Simulation summary

Compound; Space group; System; Functional; Remark; Result; lab value
CaScCuS3; Cmcm; Sb substituting for S (5-fold site), 1 in 18; DFT (LDA); -; "calculated largest eigenvalue gap in the neighborhood of the Fermi level 0.293 eV; calculated occupied-unoccupied gap 0.000 eV"; -
ordered In0.8Al0.2N; Cm, no. 8; neutral N vacancy (VN) (site 1 of 5), 30-atom supercell; DFT-HSE06; -; "calculated largest eigenvalue gap in the neighborhood of the Fermi level 1.939 eV; calculated occupied-unoccupied gap 0.000 eV"; -
Al3In4AsSb6; Cm, no. 8; neutral interstitial As (As_i), 42-atom supercell; DFT-HSE06; doubtful: the moment doesn't fit the electron count, so bands are partly filled on this k-mesh; "calculated largest eigenvalue gap in the neighborhood of the Fermi level 0.985 eV; calculated occupied-unoccupied gap 0.000 eV; total magnetic moment per cell 0.719 μB; maximum local spin moment 0.085 μB"; -
AlGa5P6; Pmm2, no. 25; Si on the P site (SiP) (site 1 of 4), on 1 of 12 sublattice sites; SOGGA11; -; "calculated largest eigenvalue gap in the neighborhood of the Fermi level 0.573 eV; calculated occupied-unoccupied gap 0.000 eV"; -
wurtzite-stannite CdCu2SiSe4; -; C on the Se site (CSe) (site 2 of 3), on 1 of 16 sublattice sites; DFT-HSE06; doubtful; "calculated largest eigenvalue gap in the neighborhood of the Fermi level 1.192 eV; total magnetic moment per cell 0.000 μB"; -
WMo3S2Te6; Imm2; -; DFT-r2SCAN; -; "calculated largest eigenvalue gap in the neighborhood of the Fermi level 0.634 eV; calculated occupied-unoccupied gap 0.634 eV"; -
ordered Cd0.75Zn0.25Se0.25Te0.75; Pmm2, no. 25; -; CAM-B3LYP; -; "calculated largest eigenvalue gap in the neighborhood of the Fermi level 4.008 eV; calculated occupied-unoccupied gap 4.008 eV"; -
ordered Sn0.5Ge1.5SiN4; R-3m, no. 166; neutral Si-on-Ge antisite defect (SiGe), 56-atom supercell; DSH; -; "calculated largest eigenvalue gap in the neighborhood of the Fermi level 3.107 eV; calculated occupied-unoccupied gap 3.107 eV"; -
MgCa3O4; P4/mmm, no. 123; S on the O site (SO) (next to 6 Ca), on 1 of 16 sublattice sites; DFT-HSE06; -; "calculated largest eigenvalue gap in the neighborhood of the Fermi level 5.014 eV; calculated occupied-unoccupied gap 5.014 eV"; -
ordered Zr0.5Ti0.5I2; -; 2D slab; r2SCAN+D3(BJ)-ATM; doubtful: the cells may be in different spin or electronic states, so their differences needn't come from the stated change; calculated largest eigenvalue gap in the neighborhood of the Fermi level 0.332 eV; -
B-Ta2O5; -; Ir on the Ta site (IrTa), on 1 of 8 sublattice sites; DSH; -; "calculated largest eigenvalue gap in the neighborhood of the Fermi level 2.788 eV; calculated occupied-unoccupied gap 2.788 eV; total magnetic moment per cell 2 μB"; undoped Ta2O5 (phase not stated): band gap 3.9 eV
ordered CdS0.75Se0.25; Pmn21, no. 31; -; DFT-HSE06; -; "calculated largest eigenvalue gap in the neighborhood of the Fermi level 2.028 eV; calculated occupied-unoccupied gap 2.028 eV"; -
CdHgSeTe; P3m1; neutral Cd-on-Hg antisite (next to 4 Te), 48-atom cell; HISS; -; "calculated largest eigenvalue gap in the neighborhood of the Fermi level 0.274 eV; calculated occupied-unoccupied gap 0.274 eV"; -
Pb3SnS2Se2; Cmmm; neutral Pb vacancy (next to 2 S and 4 Se), 32-atom cell; mBJ; -; "calculated largest eigenvalue gap in the neighborhood of the Fermi level 0.495 eV; calculated occupied-unoccupied gap 0.495 eV"; -
SnZnCu2S4; P-42c, no. 112; In on the Sn site (InSn), on 1 of 4 sublattice sites; DFT (LDA); -; "calculated largest eigenvalue gap in the neighborhood of the Fermi level 0.328 eV; calculated occupied-unoccupied gap 0.000 eV"; -
TaGa2SbO8; Cmmm, no. 65; -; evGW0@PBEsol; -; "calculated largest eigenvalue gap in the neighborhood of the Fermi level 3.767 eV; calculated occupied-unoccupied gap 3.767 eV"; -